Simulation summary

We ran r2SCAN+rVV10 on a 3-atom Co cluster on bare Si(100), with buckled dimers (p(2×2)) (remark: this method missed its lab check; reactions weren't searched for, so a lower one may exist) and found that its ΔE (surface-bond-breaking vs lowest-energy intact configuration) is -1.81 eV. We ran r2SCAN+rVV10 on a supported Ir cluster of 6 atoms on α-SiO2(101) (cristobalite) with 4.9 single SiOH/nm² (remark: this method missed its lab check; reactions weren't searched for, so a lower one may exist) and found that its ΔE (surface-bond-breaking vs lowest-energy intact configuration) is -1.06 eV. We ran r2SCAN+rVV10 on Mn_5 on NH-terminated TiN(111), NH filling every site of the next N layer (remark: an idealized termination; this method missed its lab check; reactions weren't searched for, so a lower one may exist) and found that its ΔE (surface-bond-breaking vs lowest-energy intact configuration) is -1.94 eV.